{"formula": "amorphous HfO2 with 6.7 OH per nm²", "case": "Si atom (in Cl5Si2; bonded to 2 Cl and Si, and to O of the surface) of reacted Si2Cl6 (split into Cl5Si2 (on O) and Cl (with no bond to the surface)), coverage 0.84 per nm²", "xc": "r²SCAN+rVV10", "remark": "one small patch, and a learned potential made the glass; other products may be lower", "shortest bond length Si-Cl [Å]": 2.04, "longest bond length Si-Cl [Å]": 2.05, "bond length Si-Si [Å]": 2.36, "bond length Si-O (to the surface) [Å]": 1.60, "height above the adsorbate-free surface's top heavy atom [Å]": 0.1}
{"formula": "clean (0001)-oriented α-Al2O3 surface", "case": "Si atom (in Cl3Si; bonded to 3 Cl, and to O of the surface) of reacted SiCl4 (split into Cl3Si (on Al and O) and Cl (on Al)), coverage 0.73 per nm²", "xc": "r²SCAN+rVV10", "remark": "other products may be lower", "shortest bond length Si-Cl [Å]": 1.99, "longest bond length Si-Cl [Å]": 2.14, "bond length Si-O (to the surface) [Å]": 1.63, "height above the adsorbate-free surface's top heavy atom [Å]": 1.8}
{"formula": "β-Si3N4(0001) termination carrying 6.0 NH2 + 6.0 NH per nm²", "case": "Si atom (in Cl5Si2; bonded to 2 Cl and Si, and to N of the surface) of the adsorbed product of the step N-H* + Si2Cl6 → N-Si(SiCl3)Cl2* + HCl (SiCl3 = trichlorosilyl), coverage 0.67 per nm²", "xc": "r²SCAN+rVV10", "remark": "the product may have lower forms", "shortest bond length Si-Cl [Å]": 2.06, "longest bond length Si-Cl [Å]": 2.07, "bond length Si-Si [Å]": 2.34, "bond length Si-N (to the surface) [Å]": 1.67, "height above the adsorbate-free surface's top heavy atom [Å]": 1.6}
{"formula": "bare RuAl(110)", "case": "Si atom (in Cl2Si; bonded to 2 Cl, and to 2 Ru of the surface) of reacted Si2Cl6 (split into Cl3Si2 (on Ru) and 3 × Cl (on Al and Ru)), coverage 1.00 per nm²", "xc": "r²SCAN+rVV10", "remark": "other products may be lower", "shortest bond length Si-Cl [Å]": 2.09, "longest bond length Si-Cl [Å]": 2.10, "shortest bond length Si-Ru (to the surface) [Å]": 2.32, "longest bond length Si-Ru (to the surface) [Å]": 2.37, "height above the adsorbate-free surface's top heavy atom [Å]": 2.0}
{"formula": "CH3-functionalized a-SiO2 with 4.1 Si-CH3 sites per nm²", "case": "Si atom (in Cl3Si; bonded to 3 Cl, and to O of the surface) of reacted SiCl4 (split into Cl3Si (on O) and Cl (on Si)), coverage 0.69 per nm²", "xc": "r²SCAN+rVV10", "remark": "one small patch, and a learned potential made the glass; other products may be lower", "shortest bond length Si-Cl [Å]": 2.01, "longest bond length Si-Cl [Å]": 2.04, "bond length Si-O (to the surface) [Å]": 1.60, "height above the adsorbate-free surface's top heavy atom [Å]": -1.4}
{"formula": "bare C54-TiSi2(001)", "case": "Si atom (bonded to 4 Cl) of intact adsorbed SiCl4, coverage 0.64 per nm²", "xc": "r²SCAN+rVV10", "remark": "the thin slab distorts; the surface is metastable, as it has a lower form; at best metastable, as a reacted form is lower", "shortest bond length Si-Cl [Å]": 2.01, "longest bond length Si-Cl [Å]": 2.06, "height above the adsorbate-free surface's top heavy atom [Å]": 3.6}